DFT results

Crystal; System; Method; Remark; Result
an N vacancy with added O near the interface of SiO2 on GaN(1-100); 0.5 Å into the GaN from interface 1; r²SCAN; "one site in one model; a metastable level in HSE06; the same calculation in HSE06 missed its lab check"; E(0/-1) − EV, with EV of GaN 2.16 eV
decomposition of N2H4* to NH2NH* + H* on the (321) surface of molybdenum precovered with ethylbenzene at 1.2 molecules per square nanometer; 1.67 nm² cell, PhEt: ethylbenzene; RPBE//rev-vdW-DF2; the clean surface's cell may differ in width; transition-state destabilization relative to the clean surface, both energies referenced to the gas (positive = less stable) 0.13 eV